{"compound": "amorphous SiO2 film surface with an areal OH density of 4.1/nm²", "system": "isopropoxodimethylaluminium adsorbed on a full inhibitor layer of (dimethylamino)trimethylsilane (bound by SiMe3(NMe2) + H* → SiC3H9* + C2H7N; 2.8 per nm²), 1.45 nm² cell", "method": "transition-state theory on r²SCAN+rVV10", "remark": "not checked against measurements; one patch of a glass that a learned potential made; the slab has a lower form; with estimated vibrations", "Arrhenius activation energy of molecular desorption (250 °C) [eV]": 0.55, "log10 of the prefactor of molecular desorption in s⁻¹ (250 °C)": 17.6, "log10 of the rate constant of molecular desorption in s⁻¹ (150 °C)": 11.0, "log10 of the rate constant of molecular desorption in s⁻¹ (250 °C)": 12.3, "log10 of the rate constant of molecular desorption in s⁻¹ (350 °C)": 13.1}